First-principles data

*SiF₄ → *SiF₃ + *F over Ir(111) by r2SCAN+rVV10//rev-vdW-DF2 (remark: the same calculation in rev-vdW-DF2 missed its lab check) -> activation energy (E_a) relative to the adsorbed reactant state 0.89 eV, E_TS − E(gas-phase reactant) 0.55 eV
the reaction MoO2F2* → MoOF2* + O* on Mo(110) by RPBE//rev-vdW-DF2 (remark: it probably has a faster way to split) -> activation energy (E_a) relative to the adsorbed reactant state 0.19 eV, E_TS − E(gas-phase reactant) -2.32 eV
Ru(CH₂CHCH₂)₂* → Ru(CH₂CHCH₂)* + CH₂CHCH₂* on Ru(0001) by optB88-vdW//rev-vdW-DF2 (remark: the same calculation in rev-vdW-DF2 missed its lab check; the barrier may be far too high, as the path may not begin at the reactant's lowest pose) -> activation energy (E_a) relative to the adsorbed reactant state 0.54 eV
dissociation of adsorbed NH₂ into NH* and H* on Si-terminated t-WSi₂(112) (tetragonal) by rev-vdW-DF2 (remark: this method missed its lab check; the surface itself rearranges) -> activation energy (E_a) relative to the adsorbed reactant state 1.69 eV
the reaction NHNH* → NHN* + H* on Cu(111) by optB88-vdW//rev-vdW-DF2 (remark: the same calculation in rev-vdW-DF2 missed its lab check) -> activation energy (E_a) relative to the adsorbed reactant state 1.20 eV, E_TS − E(gas-phase reactant) 0.29 eV
reaction Al(iPr-amd)I2* → Al(iPr-amd)I* + I* on Al-terminated θ-CuAl2(001), iPr-amd: N,N'-diisopropylacetamidinate by r2SCAN+rVV10//rev-vdW-DF2 (remark: the same calculation in rev-vdW-DF2 missed its lab check) -> activation energy (E_a) relative to the adsorbed reactant state 0.14 eV, E_TS − E(gas-phase reactant) -1.36 eV
the reaction CH3N(CH)CCH* → CH3NCCH* + CH* on Al/Co-terminated CoAl(110) by rev-vdW-DF2 (remark: this method missed its lab check) -> activation energy (E_a) relative to the adsorbed reactant state 0.59 eV
the reaction AlH3Cl* → AlH3* + Cl* on Al-terminated Al3Ta(110) by r2SCAN+rVV10//rev-vdW-DF2 (remark: the same calculation in rev-vdW-DF2 missed its lab check) -> activation energy (E_a) relative to the adsorbed reactant state 0.15 eV